First-principles data

BaV3O8 (P21/m), (001) surface, slab: large; the study of adsorption in HSE06+D4 (starting from r2SCAN's structures); OH adsorption energy (HSE06+D4): 1.67 eV
NiPtSi$_2$(011) slab (P2$_1$/m), spin polarisation off; DFT-r2SCAN; workfunction: 4.9 eV
LaPd$_2$Sb$_2$ (P4/nmm); DFT-r2SCAN; net magnetization: 0.0 Bohr magnetons per atom
Ca$_3$Rh$_4$Sn$_4$(100) slab (I$\bar{4}$3m); DFT-r2SCAN; surface energy: 1.2 J/m^2